compound	system	functional	remark	result
neutral Mn atom interacting with a neutral As atom in vacuum	lowest state found, positive when the dipole vector (− to +) points toward As	scalar-relativistic r²SCAN	-	dipole moment at a separation of 0.25 Å -0.47 D; dipole moment at a separation of 0.3 Å 0.14 D; dipole moment at a separation of 0.35 Å 1.99 D; dipole moment at a separation of 0.4 Å -0.33 D; dipole moment at a separation of 0.45 Å -0.19 D; dipole moment at a separation of 0.5 Å 0.13 D
gas-phase reaction Mo(iBu)F5 → MoF5 + iBu	-	a collision-limit estimate on PBE0-D3(BJ)	not checked against measurements	log10 of the upper limit to the high-pressure-limit rate constant (s⁻¹) at 200 °C 9.6; log10 of the upper limit to the high-pressure-limit rate constant (s⁻¹) at 300 °C 11.6; log10 of the upper limit to the high-pressure-limit rate constant (s⁻¹) at 400 °C 13.0
adsorbate-free Mo (110) facet	surface Mo atom (bonded to 10 Mo, and to Si and Cl of the adsorbate; 0.1 Å above the adsorbate-free surface's top heavy atom) beside reacted SiH2Cl2 (split into SiH2 (on Mo) and 2 × Cl (on Mo)), θ = 0.89 nm⁻²	r²SCAN on r²SCAN+rVV10 geometries	other products may be lower	atoms-in-molecules (AIM) charge on Mo in the ground state 0.16 e; Bader charge of Mo with the core hole (hole charge included) -0.31 e
cyclo-CH2CH2CH2CH2CHCH adsorbed on Ru(10-11)	-	detailed balance with unit sticking on optB88-vdW//rev-vdW-DF2	the same calculation in rev-vdW-DF2 missed its lab check on binding energies	log10(k_des/s⁻¹) at 200 °C -0.1; log10(k_des/s⁻¹) at 300 °C 2.9; log10(k_des/s⁻¹) at 400 °C 5.0